Simulation summary

isolated Al_ad on Cu(110) (biaxial tension, ε = 3%) was studied in transition-state theory on RPBE with r²SCAN+rVV10's prefactor (remark: not checked against measurements; the adatom is metastable, as it's lower once it enters or rearranges the surface; the prefactor is assumed, and may be tenfold off; only a scale, as the barrier is under 3 kT), where its exchange rate per path with a surface atom at 400 °C equals 2.5e+11 s⁻¹.